First-principles data

Rb6TeSe5 (P31m, No. 157) / PBE0 (remark: doubtful: it includes the strain energy of another functional's geometry) / energy of mixing from RbSe and RbTe in the P-62m structure: 5.159 meV/atom
Rb3Te2Se (P3) / vdW-DF2 (remark: doubtful: the cell and its end members may not have kept one structure) / energy of mixing from RbSe and RbTe in the P-62m structure: 5.295 meV/atom